Simulation summary

Formula, Space group, System, Method, Remark, Result
Cu2ScGaO4, P-3m1, -, r2SCAN, -, volume 12 Å³/atom
InGa2PAs2, Imm2, -, GFN1-xTB (tight binding), -, bulk modulus 65 GPa
Rb2NaAlF6, Fm-3m, cell parameters taken from K2NaAlF6, r2SCAN, -, calculated band gap 8.8 eV
TaNb3As2P2, Pmm2, -, r2SCAN, -, lattice constant a 3.388 Å; lattice constant b 3.396 Å; lattice constant c 11.61 Å; density 8.344 g/cm³; mean distance to the nearest neighbour 2.567 Å; shortest distance from P to its first shell of neighbours 2.534 Å
strontium aluminum niobate, P4/mmm, -, PBE, doubtful, electron effective mass 0.42 m_e
GeSi5, P3m1, at 4 GPa, PBE, -, lowest optical phonon at the zone centre (negative if imaginary) 61.14 cm⁻¹
InCu2, P-3m1, -, PBEsol, -, density of states within about 0.2 eV of the Fermi level 0.293 states/eV per atom; mean Fermi velocity 10.14 10⁵ m/s
Ta2NbVO10, Pm, +2% uniaxial strain along [100], r2SCAN, -, volume 14 Å³/atom
Ba2ZrTe4, I4/mmm, -, PBE, -, density 5.263 g/cm³; mean distance to the nearest neighbour 3.017 Å; lattice constant a 5.603 Å; lattice constant c 17.61 Å; mean distance from the Te site to its first shell of neighbours 2.849 Å
TaNb2N3, C2/m, -, r2SCAN, -, lattice constant a 12.32 Å; lattice constant b 2.966 Å; lattice constant c 7.596 Å; density 10.62 g/cm³; mean distance to the nearest neighbour 2.202 Å; β of the conventional cell 112.9 °
HZO, R-3m, -, LAK, -, volume 11 Å³/atom
GaAlAsSb, R3m, -, PET-OMAD-S (machine-learned potential), -, volume 26 Å³/atom